{"formula": "monoclinic KCuZnO2", "sg": "No. 12", "xc": "MACE-MPA-0 (machine-learned potential)", "remark": "without LO-TO splitting", "ω_max(Γ) [1/cm]": 583}
{"formula": "monoclinic CaIr2In2", "sg": "No. 11", "xc": "PBEsol", "density [g/cm3]": 10.09, "average nearest-neighbor distance ⟨d_NN⟩ [Å]": 2.674, "unit cell dimension a [Å]": 4.573, "cell length b [Å]": 4.307, "lattice parameter c [Å]": 10.99, "lattice parameter β (conventional cell) [deg]": 96.02}
{"formula": "tetragonal Ca5Au4Al", "sg": "No. 123", "case": "at the lattice parameters of Ca5Au4In", "xc": "r2SCAN", "DOS within ~0.2 eV of E_F [states/eV per atom]": 0.656}
{"formula": "monoclinic C6NH6Br3", "sg": "No. 11", "case": "-3% isotropic strain within the (001) plane", "xc": "HSE06@PBE", "calculated E_g^dir [eV]": 4.443}
{"formula": "Cd2BiPS6", "sg": "Cmc21", "xc": "PBEsol", "formation energy [eV per atom]": -0.34}
{"formula": "tetragonal SrAg6As2", "sg": "No. 123", "xc": "PET-MAD-S 1.6 (machine-learned potential)", "remark": "without LO-TO splitting", "ω_max(Γ) [1/cm]": 158}
{"formula": "tetragonal CsTl2NbSe4", "sg": "No. 121", "xc": "HSE06", "density [g/cm3]": 5.578, "average nearest-neighbor distance ⟨d_NN⟩ [Å]": 2.766, "unit cell dimension a [Å]": 8.003, "lattice parameter c [Å]": 8.836, "mean radius of the first coordination shell around the selenium site [Å]": 2.397}
{"formula": "CaMgPF", "sg": "P4/nmm", "xc": "r²SCAN+rVV10", "calculated E_g^dir [eV]": 2.020}